Formula, Space group, System, Functional, Result, measured
InAgSe2, #84, uniaxial strain ∥ [100]: +1%, HSE06, unit cell dimension c 6.884 angstrom; density 4.084 g cm⁻³; average nearest-neighbor distance ⟨d_NN⟩ 2.523 angstrom; shortest center-to-vertex distance in the Ag coordination polyhedron 2.491 angstrom; longest Ag bond length in the first coordination shell 2.492 angstrom; strain averaged over the two transverse directions -0.095 %, "unstrained InAgSe2 (chalcopyrite, I-42d): density = 5.81 g/cm³ (X-ray)"
B7N4P3, #119, uniaxial strain ∥ [100]: +2%, HSE06, computed minimum vertical band gap 1.466 eV; energy relative to the unstrained structure 5.279 meV per atom; tension-positive uniaxial stress 10.63 GPa, -
W2HfTa, #225, -, WC, V/N 17.3 Å³ per atom, -
AlCuSiTe4, #82, -, M06-HF, computed VBM–CBM gap 6.20 eV, -
PbMn4Sc4Si3, #107, nonmagnetic calculation, optB88-vdW, DOS within ~0.4 eV of E_F 0.905 states/eV per atom, -
Ga2Ni, #123, -, MACE-MPA-0 (machine-learned potential), C44 38.15 GPa; Poisson's ratio from the Hill-averaged bulk and shear moduli 0.312; polycrystalline longitudinal sound velocity 4.598 km s⁻¹; v_t (polycrystal) 2.404 km s⁻¹; Debye temperature derived from elastic moduli 320.7 K, -
C20H16Br2, #2, (001) in-plane biaxial strain of +1.5%, HSE06+D3, computed VBM–CBM gap 4.28 eV, -
TaBiBa2O6, #148, -, CHGNet 0.3.0 (machine-learned potential), V/N 16.3 Å³ per atom, -